Simulation summary

Task: estimate the r2SCAN result for a (110)-oriented surface of NbVRu2 (space group P4/mmm) (t_film = 8.2 Å).
Answer: average distance from each atom to its closest neighbor 2.550 angstrom, geometric slab thickness excluding atomic radii 6.330 angstrom and shortest interatomic distance d_min 2.437 angstrom

Task: estimate the PBEsol result for a Ca-for-Mg substitution in MgZr4Cu (space group P4/mmm) (sublattice concentration 1/4).
Answer: ΔE_sub 0.92 eV

Task: estimate the HSE03 result for a (100)-oriented surface of Zn2Ga2Al3 (space group C2/m) (t_film = 22.8 Å) (remark: doubtful: it includes the strain energy of another functional's geometry).
Answer: surface energy 0.77 J m⁻²

Task: estimate the PBEsol result for RbGaBr6 (space group P1).
Answer: unit-cell edge length a 6.374 angstrom, lattice parameter b 6.749 angstrom and lattice parameter c 7.365 angstrom

Q: What does r²SCAN+D3(BJ)-ATM+SOC give for a (101)-oriented surface of HfTa4Nb5 (space group P4/mmm) (t_film = 6.4 Å)?
A: The E_vac − E_F is 3.83 eV.

Task: estimate the PBEsol result for TaSi (space group P213).
Answer: density of states within about 0.2 eV of the Fermi energy 0.330 states/eV per atom

Q: What does LDA give for CrMnRu2 (space group C2/m)?
A: The net spin moment is 1.13 μB/atom.

As measured, CrPt3 (Pm-3m) has an ordered moment of 2.22 μB (for Cr, 300 K, ordered alloy).
Task: estimate the AM05 result for L12 CrPt3 (space group Pm-3m).
Answer: density of states within about 0.2 eV of the Fermi energy 1.208 states/eV per atom, mean Fermi velocity ⟨v_F⟩ 3.223 10⁵ m/s, spin polarization P close to the Fermi level 56.98 % and maximum local spin moment 2.589 Bohr magnetons

Q: What does PBEsol give for a (001)-oriented surface of orthorhombic yttrium nickelate (t_film = 10.3 Å)?
A: The surface energy is 1.44 J m⁻².

Q: What does BEEF-vdW give for a W-for-Zr substitution in ZrTi4Co (space group P4/mmm) (sublattice concentration 1/4)?
A: The density of states within about 0.4 eV of the Fermi energy is 1.196 states/eV per atom, the cell spin magnetic moment is 0.002 Bohr magnetons and the maximum local spin moment is 0.001 Bohr magnetons.

Task: estimate the HSE12s result for Ag12Al5Ga (space group P-62m) (remark: doubtful: it includes the strain energy of another functional's geometry).
Answer: alloy formation enthalpy from the P-62m parent compounds Ag2Al and Ag2Ga 1.105 meV/atom

Task: estimate the r2SCAN result for a vanadium-for-Ti substitution (site 1 of 2) in titanium trialuminide (space group I4/mmm) (12.5% V doping).
Answer: unit-cell edge length a 3.845 angstrom, lattice parameter c 33.45 angstrom, average bond length at the dopant site (12 nearest neighbors) 2.775 angstrom and atomic volume change ΔΩ/Ω_0 -0.902 %

Task: estimate the HSE12s result for a (001)-oriented surface of KTlCl4 (space group I41/a) (t_film = 3.8 Å).
Answer: CBM depth below vacuum 4.16 eV

Q: What does r²SCAN+D3(BJ) give for Cu2ZrS3 (space group P21/m) (remark: doubtful)?
A: The hole conductivity effective mass (directional harmonic mean) is 1.012 m₀.

Q: What does PBEsol give for MnFe5 (space group P6/mmm) (remark: doubtful: the cell and its end members may not have kept one structure)?
A: The enthalpy of mixing ΔH_mix with respect to pure P6/mmm iron and P6/mmm manganese is 5.499 meV/atom.

Q: What does BEEF-vdW give for LaGa2SiGe (space group P3m1)?
A: The density of states within about 0.4 eV of the Fermi energy is 0.363 states/eV per atom.